Simulation summary

monoclinic HfO2 in P21/c, Ni on Hf's site, charge -2, spin 1, about C1 symmetry, nucleus: Hf with 7 O at 1.97 to 2.28 Å, 3.78 Å from the atom with the most spin by DD-PBE0 on HSE06 geometries (remark: hardly checked against measurements for such a metal; the isotropic part lacks core polarization) → Hf-177 isotropic HFCC 6.55 MHz, ¹⁷⁷Hf anisotropic hyperfine parameter b (A∥ = a + 2b) 0.36 MHz